First-principles data

At the the relaxation of a second structure type (r2SCAN+rVV10) level, In1 O2 Rb1 (space group I-42d) shows a DFT E_g(α-NaFeO2 type) − E_g(original phase) of 0.60 eV and a volume difference of the α-NaFeO2-type polymorph relative to the original structure of -18.4 %.